N on Si's site with added H near the interface of nitrided SiO2 on Si(001), 7.6 Å into the Si from interface 1 by DFT-r2SCAN (remark: one site in one model; the passivant doesn't stay bonded at the defect; this method missed its lab check) → Si-H bond distance, charge state 0 1.472 angstrom, harmonic Si-H stretch wavenumber, charge state 0 2265 1/cm, anharmonic Si-H stretch wavenumber, charge state 0 2170 1/cm, harmonic Si-D stretching-mode wavenumber in the 0 charge state 1630 1/cm, ν_anh(Si-D), charge 0 1581 1/cm
Si vacancy with added H near the interface of SiO2 on Si0.75Ge0.25(001) strained to Si, 0.9 Å into the Si0.75Ge0.25 from interface 1 by DFT-r2SCAN (remark: one site in one model; the passivant doesn't stay bonded at the defect; the defect moves or rebonds away from this site; this method missed its lab check) → Si-H bond distance, charge state 0 1.485 angstrom, harmonic Si-H stretch wavenumber, charge state 0 2186 1/cm, anharmonic Si-H stretch wavenumber, charge state 0 2105 1/cm, harmonic Si-D stretching-mode wavenumber in the 0 charge state 1572 1/cm, ν_anh(Si-D), charge 0 1531 1/cm